DFT results

Compound	Symmetry	Case	Method	Remark	Result	experiment
NaCl-type sodium iodide	-	(110) surface, t_film = 11.3 Å	PBE+D3(BJ)	-	ionization potential 5.53 eV	NaI (Fm-3m): ionisation energy = 7.3 eV (photoemission threshold)
Li2Mg2BiAs (lithium magnesium bismuth arsenide)	Pmm2	neutral vacant Mg site (11-fold site), relative to the pure elements, supercell of 36 atoms	PBE+D3(BJ)	doubtful: it includes the strain energy of another functional's geometry	formation energy 1.52 eV	-